First-principles data

## LiCa2NTe in P4/mmm, Co substituting for Li, 1 in 6
HSE results
remark: doubtful: it includes the strain energy of another functional's geometry
substitution energy E_sub: 0.57 eV

## ordered Hf0.4Zr0.2Ti0.4S2 in No. 12
SevenNet-0+D3(BJ) (machine-learned potential) results
remark: without LO-TO splitting
highest optical phonon frequency at Γ: 340 1/cm

## FeNi2B2 in C2/m
MACE-MPA-0 (machine-learned potential) results
remark: doubtful: it relaxed to a cell whose proportions differ from the given one's by over 8%
mixing enthalpy with respect to Immm Fe3B2 and Immm Ni3B2: 108.1 meV per atom

## Ag2Ba (11-20) in No. 191, 9.6 Å thick film
PET-MAD-S 1.6 (machine-learned potential) results
surface formation energy: 0.65 J/m²

## Nb2Mg3O8 in No. 12, Cl substituting for O (Cl_{O}) (next to 1 Nb), 1 of 16 replaced
GGA-PBEsol results
total magnetization of the cell: 1 μB

## In2AlNAs2 in P3m1, (11-20) surface, 7.9 Å film
HSE results
theoretical band gap: 1.16 eV

## La4PSeS2 in I-4m2
r²SCAN results
cell volume per atom: 26.9 Å^3/atom

## beta-AgMgSb
r²SCAN+D3(BJ) results
N(E) within ~0.4 eV of E_F: 0.121 states/eV per atom

## PtFe (100) in No. 12, 4.3 Å thick film
PBEsol+SOC results
surface formation energy: 2.00 J/m²

## Pd3CuIr4 in No. 21
HSE results
cell volume per atom: 13.9 Å^3/atom

## Ag2Au2Mg3 (0001) in No. 166, 6.7 Å thick film
HSE results
N(E) within ~0.2 eV of E_F: 0.299 states/eV per atom

## GaInNAs in No. 25, neutral Ga vacancy (V_{Ga}), simulation box of 32 atoms
HSE12s results
N(E) within ~0.4 eV of E_F: 0.137 states/eV per atom